We ran rev-vdW-DF2 on an ordered monolayer of the aminosilane C12H29NSi (O-H* + R-SiMe2(NMe2) → O-SiMe2R* + HNMe2, R = octyl) on hydroxylated α-Al2O3(0001), with 15.3 bridging OH per nm² (2.56 molecules per nm², 2 per cell) and found that its no. of gauche bonds in tails is 0 per cell, its avg. no. of bonds to substrate is 1 per molecule and its average length of the bonds between the molecule's silicon and surface oxygen is 1.67 Å.

We ran r²SCAN with spin–orbit coupling on AgScGe (P-62m) (DFT-r2SCAN optimised crystal structure) and found that its Sharvin conductance per unit area through the (0001) plane is 0.120 ×10¹⁵ S/m², its Sharvin conductance per unit area through the (10-10) plane is 0.0550 ×10¹⁵ S/m², its Sharvin conductance per unit area through the (11-20) plane is 0.0539 ×10¹⁵ S/m² and its Sharvin conductance per unit area through the (10-11) plane is 0.106 ×10¹⁵ S/m².

When the Cu/H/Cu sandwich with fcc (111) leads and an H coverage of 7.5 atoms/nm² (from bottom to top, no twist between close-packed directions, aligned leads) is calculated with r²SCAN + Landauer transport (remark: this method missed its lab check on sharp joins of pure metals; an idealized interface), the specific resistance (resistance × area) is 0.146 fΩ m², the average reflection probability R is 14.0 % and the ballistic Landauer conductance per unit area is 0.9593 ×10¹⁵ S/m².

We ran ωB97M-V//ωB97X-D3(BJ) on gaseous SiBrI2 (name: bromodiiodosilyl radical) (remark: not checked against measurements) and found that its vertical IE is 8.17 eV, its EA_v is 2.36 eV, its adiabatic electron affinity (EA_a) is 3.31 eV and its vertical detachment energy (VDE) of the anion is 3.79 eV.

When the pre-reaction complex of the gas-phase oxidative addition PtCl₂(CO) + CH₃OH → PtH(CH₃O)Cl₂(CO) (2S+1 = 1) is calculated with ωB97X-D3(BJ), the r(O–H) of the scissile bond is 0.97 Å, the Mayer bond order (MBO) of the O–H bond cleaved during the reaction is 0.92, the Pt–O distance (bond formed in the reaction) is 2.09 Å, the Mayer bond order of the new Pt–O bond made by the reaction is 0.37, the Pt–H distance (bond formed in the reaction) is 2.49 Å and the Mayer bond order of the new Pt–H bond made by the reaction is 0.00.

When the reaction Si-O + NH3 → Si-NH2 + H-O of one molecule with one Si-O bond in OSG (SiCOH) with two methyl groups per three Si atoms (modeled as Si₂₇C₁₈O₄₅H₅₄) (at one 1.63 Å bond picked for a low product, with the attacked Si bonded to 3 O and 1 C, and the leaving O to 2 Si at an angle of 138° to the bond, with the molecule beside it, before it reacts) is calculated with r²SCAN+rVV10 (remark: the glass is a bond-switching model), the q_Bader(attacked Si) is 3.13 e, the partial charge (Bader) on the leaving O is -1.64 e, the partial charge (Bader) on the molecule's N is -1.32 e and the Bader charge on the transferred H atom is 0.45 e.

We ran transition-state theory on rev-vdW-DF2//r²SCAN+rVV10 on the reaction [C2H5O]* + HfCl4 → Cl* + [C2H5O]HfCl3 at a full inhibitor layer of ethanol (bound by EtOH → C2H5O* + ½ H2; 5.7 per nm²) on bare Ru(0001) (1.57 nm² cell, gas at 10 Pa) (remark: not checked against measurements; a lower path may exist; from a constrained structure, not a true saddle; the top may be a constrained point on the way into the layer; with estimated vibrations) and found that its log k (base 10, k in s⁻¹) for the surface reaction from the adsorbed state at 250 °C is 10.5.

When the point defect Ruᵢ in wurtzite gallium(III) nitride (total magnetic moment 1 μB for q = +1 and 0 μB for q = 0, metastable configuration at q = +1) is calculated with DD-r²SCAN (remark: one charge is never the lowest (negative U); the spin is unsure; such barriers missed their lab check, and real ones can be far lower), the ΔEb for electron capture, q = +1 (classical, from potential energy curves along the configuration coordinate) is 0.14 eV, the Marcus electron-capture barrier, q = +1 is 0.15 eV and the Marcus hole-capture barrier, q = 0 is 2.08 eV.

When tricarbonyl(1,3-cyclohexadiene)ruthenium adsorbed on clean TiN(100) surface (simulation cell cross-section 1.16 nm²) is calculated with RPBE//r²SCAN+rVV10 (remark: not checked against measurements), the E_ads of the molecule (negative = bound) is 0.68 eV.

We ran DFT-r2SCAN on a Ga atom (bonded to 4 O; 3.79 Å from the defect) at an O vacancy holding two H (charge 0; as two H on metals; the missing O was bonded to 1 In, 1 Ga and 1 Zn; nearest metals Ga at 1.9 Å, Zn at 2.3 Å, In at 2.5 Å, Ga at 2.8 Å and Ga at 3.1 Å) in amorphous InGaZnO4 (remark: such values missed their lab check; a learned potential made the glass; includes a lasting rearrangement of the glass) and found that its ⁷¹Ga NMR quadrupolar coupling parameter C_Q is 30.8 MHz and its quadrupolar asymmetry is 0.28.

When the aqueous protolytic equilibrium [Ga(CH₃N₅)(OH)(H₂O)₄]²⁺ ⇄ [Ga(CH₃N₅)(OH)₂(H₂O)₃]⁺ + H⁺ (ligand, in any protonation state: 5-aminotetrazolate) is calculated with PBE0-D3(BJ)/SMD//B3LYP-D4 with 12 explicit outer waters (remark: the same calculation in ωB97M-V/SMD missed its lab check; the method's mean absolute error on like measurements is 2.2 log units), the acid dissociation constant (pKa) at 25 °C is 4.6.

When the N_Si–Ga_Si center in elemental silicon-I (charge 0, atom: Si with 1 N at 1.87 Å and 3 Si at 2.38 to 2.43 Å, 1.9 Å from the defect) is calculated with r²SCAN ΔSCF (remark: such values missed their lab check; one k-point can split like atoms by about 0.3 eV; the frozen core may make Si's shifts 10 to 20% too large), the Si 2p core-level shift relative to the perfect crystal is 1.06 eV, the Si 2p BE shift due to initial-state effects, relative to the perfect lattice is 1.00 eV and the final-state contribution to the Si 2p core-level shift relative to the perfect crystal is 0.06 eV.